Relaxed structures from a DFT study of the reaction O-H* + SiCl4 → O-SiCl3* + HCl (first ligand exchange) on hydroxylated bixbyite In2O3(111), with 3.4 bridging OH per nm²

They can include metastable forms, forms that only their symmetry keeps from distorting, and reference structures, such as a clean host or a free molecule. Many lattices were held, and may come from another functional. Learned potentials proposed many of the starting structures, and made any amorphous part.

A slab (4 Cl, 12 H, 48 In, 78 O and 1 Si atoms), relaxed in r2SCAN+rVV10 with the first 49 atoms held:
143
Lattice="14.3236 0 0 -7.1618 12.4046 0 0 0 27.5" pbc="T T F"
H 4.276 0.312 6.001
H 11.913 3.546 6
H 5.291 8.563 6
H 0.086 6.326 6.257
H -1.729 9.163 6.256
H 1.632 9.319 6.257
O 4.125 0.157 6.938
O 12.12 3.493 6.937
O 5.232 8.755 6.94
O -0.043 6.332 7.211
O 1.694 9.202 7.21
O -1.659 9.272 7.21
O 3.449 5.996 7.621
O -3.697 6.417 7.621
O 0.241 12.394 7.621
O 8.838 3.029 7.812
O 5.363 3.233 7.812
O 7.277 6.14 7.812
O 10.528 0.131 7.859
O 2.008 3.218 7.858
O 8.942 9.053 7.859
In -1.904 5.331 8.169
In 3.492 8.091 8.17
In -1.595 11.385 8.169
In 3.666 1.933 8.328
In 7.031 1.986 8.265
In 10.812 2.209 8.328
In 9.084 5.096 8.264
In 5.364 5.319 8.264
In 7 8.26 8.328
In -0.003 8.269 8.389
In 1.7 5.216 8.525
In -3.497 8.32 8.525
In 1.79 11.269 8.525
In 0.347 2.245 8.673
In -5.394 10.978 8.673
In 5.04 11.583 8.672
O 1.87 0.644 8.817
O 12.826 1.298 8.816
O 6.782 10.46 8.818
O -0.257 4.351 9.133
O 3.517 10.007 9.134
O -3.268 10.448 9.133
O 5.279 0.783 9.196
O 11.002 4.181 9.196
O 5.197 7.437 9.195
O -1.653 7.294 9.305
O 1.667 7.327 9.305
O -0.021 10.185 9.306
O 7.342 2.214 10.349
O 5.436 4.943 10.323
O 8.718 5.2 10.333
O 3.477 2.332 10.524
O 7.446 8.215 10.521
O 10.541 1.851 10.556
O 1.936 4.877 10.688
O -3.909 8.273 10.691
O 1.967 11.659 10.73
O 0.28 2.01 10.857
O -5.553 11.135 10.851
O 5.263 11.644 10.861
In 2.068 0.863 11.176
In 5.448 1.271 11.22
In 12.526 1.339 11.186
In 10.498 4.041 11.225
In 5.546 7.065 11.209
In 6.891 10.177 11.18
In -0.005 4.13 11.31
In -3.579 10.324 11.323
In 3.572 10.314 11.314
In 7.147 4.128 11.353
In 3.807 4.207 11.464
In 1.776 6.918 11.464
In 8.891 6.985 11.468
In -2.063 7.381 11.453
In 0.269 10.483 11.476
In 8.793 1.209 11.578
O -0.305 6.24 11.778
O 1.883 9.012 11.781
O -1.603 9.514 11.794
O -1.935 3.371 11.991
O 5.188 9.026 11.961
O -3.221 12.368 11.962
O 10.834 5.926 12.137
O 3.751 6.412 12.148
O 6.958 0.075 12.218
O 5.577 3.051 12.362
O 8.857 3.347 12.425
O 6.98 6.031 12.373
O 1.648 0.933 13.291
O 7.174 10.465 13.314
O 12.57 0.948 13.361
O 0.303 3.952 13.479
O 3.302 4.056 13.47
O 9.01 7.5 13.463
O -3.891 10.181 13.5
O 3.581 10.628 13.482
O 9.272 1.057 13.675
O 1.464 6.967 13.825
O -1.871 7.573 13.844
O 0.346 10.181 13.8
In -0.367 5.994 13.967
In 2.084 9.068 13.985
In -1.791 9.645 13.99
In -1.559 2.985 14.147
In 5.357 9.38 14.14
In -3.681 12.312 14.136
In 7.151 12.379 14.219
In 10.629 6.329 14.329
In 5.138 3.159 14.438
In 3.473 6.044 14.355
In 0.148 12.362 14.404
In 1.894 2.905 14.499
In 8.688 3.017 14.525
In 7.241 6.31 14.45
In 8.745 9.292 14.499
In 10.851 0.026 14.568
O -2.052 4.942 14.75
O 6.868 2.032 14.826
O 3.766 8.127 14.801
O -1.805 11.556 14.828
O 8.918 5.081 14.858
O 5.449 5.222 14.892
O 3.636 1.8 15.071
O 6.906 8.294 15.082
O 0.098 1.933 15.33
O 5.478 11.347 15.397
O -5.517 11.389 15.424
O 11.479 1.818 15.724
O 2.173 4.775 15.71
O -4.101 8.101 15.704
O 1.879 11.711 15.672
H -0.111 1.81 16.284
H 5.589 11.393 16.359
H -5.496 11.522 16.38
H 1.85 11.952 16.608
H 2.289 4.773 16.666
H -4.193 7.965 16.653
Cl 9.086 2.729 17.022
Si 11.321 1.919 17.335
Cl 13.322 0.978 17.884
Cl 11.81 3.685 18.243
Cl 10.417 0.389 18.429

A slab (3 Cl, 11 H, 48 In, 78 O and 1 Si atoms), relaxed in r2SCAN+rVV10 with the first 49 atoms held:
141
Lattice="14.3236 0 0 -7.1618 12.4046 0 0 0 27.5" pbc="T T F"
H 4.276 0.312 6.001
H 11.913 3.546 6
H 5.291 8.563 6
H 0.086 6.326 6.257
H -1.729 9.163 6.256
H 1.632 9.319 6.257
O 4.125 0.157 6.938
O 12.12 3.493 6.937
O 5.232 8.755 6.94
O -0.043 6.332 7.211
O 1.694 9.202 7.21
O -1.659 9.272 7.21
O 3.449 5.996 7.621
O -3.697 6.417 7.621
O 0.241 12.394 7.621
O 8.838 3.029 7.812
O 5.363 3.233 7.812
O 7.277 6.14 7.812
O 10.528 0.131 7.859
O 2.008 3.218 7.858
O 8.942 9.053 7.859
In -1.904 5.331 8.169
In 3.492 8.091 8.17
In -1.595 11.385 8.169
In 3.666 1.933 8.328
In 7.031 1.986 8.265
In 10.812 2.209 8.328
In 9.084 5.096 8.264
In 5.364 5.319 8.264
In 7 8.26 8.328
In -0.003 8.269 8.389
In 1.7 5.216 8.525
In -3.497 8.32 8.525
In 1.79 11.269 8.525
In 0.347 2.245 8.673
In -5.394 10.978 8.673
In 5.04 11.583 8.672
O 1.87 0.644 8.817
O 12.826 1.298 8.816
O 6.782 10.46 8.818
O -0.257 4.351 9.133
O 3.517 10.007 9.134
O -3.268 10.448 9.133
O 5.279 0.783 9.196
O 11.002 4.181 9.196
O 5.197 7.437 9.195
O -1.653 7.294 9.305
O 1.667 7.327 9.305
O -0.021 10.185 9.306
O 7.318 2.249 10.335
O 5.45 4.941 10.334
O 8.72 5.21 10.339
O 10.549 1.84 10.538
O 3.477 2.347 10.533
O 7.45 8.215 10.535
O 1.941 4.881 10.696
O -3.908 8.28 10.699
O 1.961 11.646 10.704
O 0.291 2.02 10.855
O -5.561 11.142 10.859
O 5.261 11.645 10.858
In 2.055 0.874 11.186
In 5.405 1.295 11.205
In 12.539 1.345 11.173
In 10.501 4.049 11.215
In 5.564 7.07 11.213
In 6.888 10.185 11.187
In 0 4.14 11.324
In -3.58 10.334 11.327
In 3.571 10.329 11.329
In 7.162 4.133 11.384
In 8.76 1.199 11.488
In 3.818 4.221 11.481
In 1.787 6.928 11.464
In 8.903 6.987 11.485
In -2.057 7.39 11.465
In 0.266 10.486 11.464
O -0.293 6.252 11.789
O 1.886 9.023 11.794
O -1.605 9.529 11.791
O -1.934 3.388 11.961
O 5.193 9.037 11.965
O -3.265 12.386 11.968
O 6.865 0.06 12.125
O 3.766 6.421 12.144
O 10.844 5.928 12.153
O 5.599 3.04 12.399
O 8.892 3.314 12.403
O 6.992 6.032 12.399
O 12.661 0.941 13.318
O 1.647 0.983 13.337
O 7.183 10.482 13.34
O 9.112 0.822 13.517
O 0.267 3.943 13.508
O 3.324 4.072 13.489
O 9.025 7.482 13.492
O -3.883 10.2 13.512
O 3.598 10.659 13.52
O 1.491 6.977 13.822
O -1.857 7.622 13.83
O 0.37 10.245 13.806
In -0.343 6.03 13.983
In 2.092 9.077 13.996
In -1.766 9.685 13.985
In -1.689 3.058 14.13
In 5.366 9.405 14.138
In -3.684 12.343 14.139
In -7.16 12.401 14.248
In 7.27 0.031 14.299
In 10.872 0.183 14.443
In 3.502 6.054 14.353
In 10.657 6.345 14.358
In 1.889 2.935 14.499
In 8.96 2.952 14.489
In 5.225 3.169 14.479
In 7.283 6.286 14.481
In 8.756 9.294 14.501
O -2.002 5.055 14.814
O 3.797 8.132 14.784
O -1.796 11.61 14.816
O 7.043 2.118 14.916
O 8.961 5.044 14.928
O 5.471 5.233 14.928
O 3.672 1.836 15.079
O 10.895 2.255 15.055
O 6.919 8.299 15.083
O 0.018 1.942 15.434
O -5.493 11.409 15.44
O 5.449 11.471 15.421
O 2.159 4.792 15.724
O -4.091 8.132 15.727
O 1.948 11.93 15.824
H -0.132 1.948 16.387
H 5.421 11.364 16.381
H -5.421 11.524 16.395
H 2.33 4.768 16.671
H -4.205 7.993 16.672
Cl 1.265 9.188 16.899
Si 1.802 11.176 17.199
Cl 3.569 11.112 18.241
Cl 0.38 11.963 18.41

A slab (3 Cl, 11 H, 48 In, 78 O and 1 Si atoms), relaxed in r2SCAN+rVV10 with the first 49 atoms held:
141
Lattice="14.3236 0 0 -7.1618 12.4046 0 0 0 27.5" pbc="T T F"
H 4.276 0.312 6.001
H 11.913 3.546 6
H 5.291 8.563 6
H 0.086 6.326 6.257
H -1.729 9.163 6.256
H 1.632 9.319 6.257
O 4.125 0.157 6.938
O 12.12 3.493 6.937
O 5.232 8.755 6.94
O -0.043 6.332 7.211
O 1.694 9.202 7.21
O -1.659 9.272 7.21
O 3.449 5.996 7.621
O -3.697 6.417 7.621
O 0.241 12.394 7.621
O 8.838 3.029 7.812
O 5.363 3.233 7.812
O 7.277 6.14 7.812
O 10.528 0.131 7.859
O 2.008 3.218 7.858
O 8.942 9.053 7.859
In -1.904 5.331 8.169
In 3.492 8.091 8.17
In -1.595 11.385 8.169
In 3.666 1.933 8.328
In 7.031 1.986 8.265
In 10.812 2.209 8.328
In 9.084 5.096 8.264
In 5.364 5.319 8.264
In 7 8.26 8.328
In -0.003 8.269 8.389
In 1.7 5.216 8.525
In -3.497 8.32 8.525
In 1.79 11.269 8.525
In 0.347 2.245 8.673
In -5.394 10.978 8.673
In 5.04 11.583 8.672
O 1.87 0.644 8.817
O 12.826 1.298 8.816
O 6.782 10.46 8.818
O -0.257 4.351 9.133
O 3.517 10.007 9.134
O -3.268 10.448 9.133
O 5.279 0.783 9.196
O 11.002 4.181 9.196
O 5.197 7.437 9.195
O -1.653 7.294 9.305
O 1.667 7.327 9.305
O -0.021 10.185 9.306
O 5.458 4.928 10.337
O 8.72 5.182 10.35
O 7.328 2.22 10.357
O 3.493 2.349 10.541
O 7.446 8.205 10.539
O 10.534 1.838 10.564
O 1.939 4.887 10.682
O -3.915 8.267 10.693
O 1.948 11.65 10.719
O 0.31 2.041 10.84
O -5.559 11.145 10.84
O 5.257 11.651 10.851
In 12.556 1.364 11.133
In 2.048 0.872 11.188
In 5.41 1.284 11.212
In 10.497 4.039 11.211
In 5.565 7.098 11.23
In 6.89 10.185 11.199
In 0.002 4.158 11.309
In -3.589 10.328 11.322
In 3.573 10.322 11.326
In 7.161 4.114 11.386
In 3.81 4.234 11.453
In 1.783 6.931 11.454
In 8.899 6.976 11.489
In -2.064 7.39 11.464
In 0.26 10.461 11.465
In 8.773 1.172 11.572
O -0.288 6.267 11.781
O 1.87 9.016 11.776
O -1.612 9.534 11.794
O -1.924 3.421 11.929
O 5.193 9.062 12.004
O -3.27 12.389 11.953
O 10.831 5.916 12.148
O 3.762 6.422 12.123
O 6.899 0.065 12.165
O 8.893 3.259 12.434
O 6.985 6.01 12.399
O 5.643 3.003 12.453
O 12.728 1.018 13.233
O 1.615 0.974 13.344
O 7.271 10.453 13.3
O 0.288 3.977 13.487
O 3.285 4.091 13.451
O 9.021 7.445 13.505
O -3.906 10.168 13.476
O 3.473 10.699 13.471
O 9.095 0.81 13.739
O 1.495 6.984 13.827
O -1.871 7.604 13.794
O 0.336 10.176 13.843
In -0.342 6.051 13.976
In 2.107 9.074 13.98
In -1.829 9.658 14.015
In -1.626 3.076 14.098
In -3.752 12.339 14.118
In 5.381 9.526 14.231
In 3.496 6.093 14.337
In 0.067 12.307 14.305
In 7.129 12.351 14.291
In 11.063 0.183 14.376
In 5.083 3.256 14.45
In -3.656 6.343 14.356
In 1.859 2.931 14.498
In 9.102 2.972 14.501
In 7.278 6.301 14.477
In 8.75 9.284 14.49
O 3.832 8.148 14.735
O -1.883 11.635 14.72
O -1.991 5.056 14.807
O 8.961 5.027 14.943
O 5.452 5.26 14.932
O 3.653 1.854 15.078
O 7.013 2.25 15.06
O 10.988 2.251 15.055
O 6.928 8.295 15.087
O 5.461 11.458 15.272
O 0.018 1.976 15.423
O -5.45 11.4 15.436
O 2.213 4.786 15.706
O -4.038 8.149 15.694
H 6.998 1.987 15.995
H -0.161 1.978 16.372
H -5.407 11.508 16.394
O 0.623 12.187 16.354
H 2.311 4.804 16.664
H -4.084 8.062 16.652
Cl 2.318 9.757 16.87
Cl -0.928 9.574 17.03
Si 0.643 10.914 17.266
Cl 0.691 11.36 19.247

A slab (3 Cl, 11 H, 48 In, 78 O and 1 Si atoms), relaxed in r2SCAN+rVV10 with the first 49 atoms held:
141
Lattice="14.3236 0 0 -7.1618 12.4046 0 0 0 27.5" pbc="T T F"
H 4.276 0.312 6.001
H 11.913 3.546 6
H 5.291 8.563 6
H 0.086 6.326 6.257
H -1.729 9.163 6.256
H 1.632 9.319 6.257
O 4.125 0.157 6.938
O 12.12 3.493 6.937
O 5.232 8.755 6.94
O -0.043 6.332 7.211
O 1.694 9.202 7.21
O -1.659 9.272 7.21
O 3.449 5.996 7.622
O -3.696 6.416 7.621
O 0.241 12.394 7.621
O 8.838 3.029 7.812
O 5.363 3.233 7.812
O 7.277 6.14 7.812
O 10.528 0.13 7.859
O 2.008 3.218 7.858
O 8.942 9.052 7.859
In -1.904 5.331 8.169
In 3.492 8.091 8.17
In -1.595 11.385 8.169
In 3.666 1.933 8.328
In 7.031 1.986 8.265
In 10.812 2.209 8.328
In 9.084 5.096 8.264
In 5.364 5.319 8.264
In 7 8.26 8.328
In -0.003 8.269 8.389
In 1.7 5.216 8.525
In -3.497 8.32 8.525
In 1.79 11.269 8.525
In 0.347 2.245 8.673
In -5.394 10.978 8.673
In 5.04 11.583 8.672
O 1.87 0.644 8.817
O 12.826 1.298 8.816
O 6.782 10.46 8.818
O -0.257 4.351 9.133
O 3.517 10.007 9.134
O -3.268 10.448 9.133
O 5.279 0.783 9.196
O 11.002 4.181 9.196
O 5.198 7.437 9.195
O -1.653 7.294 9.305
O 1.667 7.327 9.305
O -0.021 10.185 9.306
O 7.319 2.248 10.335
O 5.451 4.941 10.334
O 8.72 5.21 10.339
O 10.549 1.84 10.538
O 3.477 2.347 10.533
O 7.45 8.215 10.535
O 1.94 4.88 10.696
O -3.907 8.28 10.699
O 1.961 11.646 10.704
O 0.291 2.021 10.855
O -5.561 11.142 10.859
O 5.26 11.645 10.858
In 2.054 0.874 11.186
In 5.406 1.294 11.206
In 12.539 1.345 11.173
In 10.501 4.049 11.215
In 5.564 7.069 11.213
In 6.888 10.185 11.186
In 0 4.14 11.324
In -3.58 10.333 11.327
In 3.571 10.328 11.329
In 7.162 4.133 11.384
In 8.761 1.199 11.489
In 3.818 4.221 11.481
In 1.787 6.927 11.464
In 8.904 6.987 11.485
In -2.057 7.391 11.465
In 0.266 10.486 11.464
O -0.292 6.252 11.79
O 1.886 9.023 11.796
O -1.604 9.53 11.792
O -1.934 3.388 11.96
O 5.192 9.037 11.963
O -3.265 12.386 11.967
O 6.866 0.059 12.127
O 3.765 6.421 12.143
O 10.844 5.928 12.153
O 5.599 3.04 12.399
O 8.892 3.314 12.403
O 6.992 6.031 12.4
O 12.66 0.942 13.318
O 1.646 0.982 13.337
O 7.18 10.482 13.34
O 9.113 0.821 13.518
O 0.266 3.942 13.508
O 3.324 4.071 13.488
O 9.025 7.482 13.492
O -3.884 10.2 13.512
O 3.599 10.658 13.522
O 1.491 6.975 13.824
O -1.857 7.622 13.83
O 0.37 10.243 13.81
In -0.343 6.03 13.984
In 2.092 9.076 13.998
In -1.767 9.685 13.986
In -1.69 3.057 14.129
In 5.366 9.402 14.136
In -3.686 12.343 14.138
In 7.162 12.401 14.249
In 7.271 0.031 14.301
In 10.871 0.181 14.446
In 3.502 6.052 14.353
In 10.657 6.346 14.359
In 1.889 2.934 14.499
In 8.961 2.952 14.49
In 5.224 3.168 14.479
In 7.283 6.285 14.483
In 8.755 9.294 14.5
O -2.003 5.054 14.813
O 3.798 8.129 14.783
O -1.797 11.61 14.816
O 7.044 2.117 14.916
O 8.961 5.044 14.928
O 5.471 5.231 14.929
O 3.671 1.835 15.08
O 10.895 2.255 15.056
O 6.918 8.298 15.082
O 0.019 1.942 15.435
O -5.496 11.408 15.44
O 5.449 11.475 15.425
O 2.164 4.79 15.725
O -4.094 8.131 15.726
O 1.943 11.931 15.826
H -0.13 1.949 16.388
H 5.426 11.372 16.386
H -5.424 11.522 16.395
H 2.337 4.764 16.672
H -4.194 7.999 16.675
Cl 1.287 9.183 16.9
Si 1.795 11.178 17.201
Cl 3.554 11.143 18.258
Cl 0.352 11.946 18.399

A slab (3 Cl, 11 H, 48 In, 78 O and 1 Si atoms), relaxed in r2SCAN+rVV10 with the first 49 atoms held:
141
Lattice="14.3236 0 0 -7.1618 12.4046 0 0 0 27.5" pbc="T T F"
H 4.276 0.312 6.001
H 11.913 3.546 6
H 5.291 8.563 6
H 0.086 6.326 6.257
H -1.729 9.163 6.256
H 1.632 9.319 6.257
O 4.125 0.157 6.938
O 12.12 3.493 6.937
O 5.232 8.755 6.94
O -0.043 6.332 7.211
O 1.694 9.202 7.21
O -1.659 9.272 7.21
O 3.449 5.996 7.621
O -3.697 6.417 7.621
O 0.241 12.394 7.621
O 8.838 3.029 7.812
O 5.363 3.233 7.812
O 7.277 6.14 7.812
O 10.528 0.131 7.859
O 2.008 3.218 7.858
O 8.942 9.053 7.859
In -1.904 5.331 8.169
In 3.492 8.091 8.17
In -1.595 11.385 8.169
In 3.666 1.933 8.328
In 7.031 1.986 8.265
In 10.812 2.209 8.328
In 9.084 5.096 8.264
In 5.364 5.319 8.264
In 7 8.26 8.328
In -0.003 8.269 8.389
In 1.7 5.216 8.525
In -3.497 8.32 8.525
In 1.79 11.269 8.525
In 0.347 2.245 8.673
In -5.394 10.978 8.673
In 5.04 11.583 8.672
O 1.87 0.644 8.817
O 12.826 1.298 8.816
O 6.782 10.46 8.818
O -0.257 4.351 9.133
O 3.517 10.007 9.134
O -3.268 10.448 9.133
O 5.279 0.783 9.196
O 11.002 4.181 9.196
O 5.197 7.437 9.195
O -1.653 7.294 9.305
O 1.667 7.327 9.305
O -0.021 10.185 9.306
O 7.318 2.249 10.335
O 5.45 4.941 10.334
O 8.72 5.21 10.339
O 10.549 1.84 10.538
O 3.476 2.347 10.533
O 7.449 8.215 10.535
O 1.941 4.88 10.696
O -3.908 8.279 10.699
O 1.961 11.646 10.704
O 0.291 2.02 10.855
O -5.561 11.142 10.858
O 5.26 11.645 10.858
In 2.055 0.874 11.187
In 5.405 1.295 11.205
In 12.54 1.345 11.173
In 10.5 4.049 11.215
In 5.564 7.069 11.213
In 6.888 10.184 11.187
In 0 4.14 11.324
In -3.58 10.333 11.327
In 3.571 10.329 11.329
In 7.162 4.133 11.385
In 8.759 1.199 11.488
In 3.818 4.221 11.482
In 1.787 6.927 11.463
In 8.903 6.987 11.485
In -2.058 7.389 11.464
In 0.265 10.486 11.463
O -0.293 6.251 11.789
O 1.886 9.022 11.793
O -1.605 9.528 11.79
O -1.934 3.388 11.961
O 5.192 9.037 11.965
O -3.264 12.386 11.968
O 6.866 0.059 12.126
O 3.765 6.421 12.144
O 10.843 5.928 12.154
O 5.599 3.04 12.399
O 8.892 3.314 12.403
O 6.992 6.032 12.4
O 12.66 0.941 13.319
O 1.646 0.982 13.338
O 7.182 10.481 13.34
O 9.112 0.821 13.517
O 0.266 3.942 13.509
O 3.324 4.071 13.489
O 9.024 7.483 13.492
O -3.883 10.2 13.512
O 3.598 10.658 13.521
O 1.49 6.976 13.821
O -1.857 7.621 13.828
O 0.369 10.242 13.806
In -0.343 6.029 13.984
In 2.092 9.076 13.994
In -1.767 9.683 13.984
In -1.691 3.058 14.131
In 5.366 9.403 14.138
In -3.684 12.343 14.139
In -7.161 12.401 14.248
In 7.273 0.029 14.301
In 10.871 0.182 14.443
In 3.501 6.053 14.354
In 10.656 6.346 14.358
In 1.888 2.934 14.5
In 8.96 2.952 14.489
In 5.224 3.168 14.48
In 7.282 6.286 14.483
In 8.756 9.295 14.502
O -2.002 5.054 14.813
O 3.797 8.131 14.782
O -1.795 11.609 14.816
O 7.043 2.117 14.915
O 8.961 5.045 14.926
O 5.47 5.234 14.926
O 3.671 1.835 15.081
O 10.895 2.254 15.056
O 6.918 8.3 15.086
O 0.018 1.941 15.436
O -5.494 11.408 15.44
O 5.449 11.472 15.422
O 2.16 4.793 15.723
O -4.092 8.131 15.726
O 1.935 11.93 15.823
H -0.128 1.945 16.389
H 5.422 11.367 16.382
H -5.419 11.525 16.395
H 2.326 4.772 16.671
H -4.194 7.998 16.674
Cl 1.282 9.183 16.904
Si 1.793 11.177 17.199
Cl 3.558 11.14 18.247
Cl 0.358 11.952 18.403
